{"compound": "amorphous HfO2 with 6.7 F per nm²", "system": "reaction F* + RuO4 → RuO4F* (bound by one of its O in the place of that F), 1.19 nm² cell", "method": "r²SCAN+rVV10", "remark": "one patch of a glass that a learned potential made; the slab has a lower form", "interatomic distance across the newly formed Ru–F bond in the relaxed product [Å]": 2.34, "interatomic distance across the newly formed O–Hf bond in the relaxed product [Å]": 2.13}